Computed values

Q: What does HSE06-D3(BJ)//r2SCAN+rVV10 give for a neutral P atom on N's site in clean InN(0001)-2×2 with In adatoms (1.30 nm² cell) (remark: r2SCAN+rVV10 missed its lab check; includes a rearrangement of the surface)?
A: The segregation energy from the sixth atomic layer to the fourth atomic layer (negative if favourable) is -0.17 eV.

Q: What does HSE06-D3(BJ)//r2SCAN+rVV10 give for a neutral P atom on N's site in clean AlN(0001)-2×2 with Al adatoms (1.00 nm² cell) (remark: r2SCAN+rVV10 missed its lab check; includes a rearrangement of the surface)?
A: The segregation energy from the sixth atomic layer to the fourth atomic layer (negative if favourable) is -0.62 eV.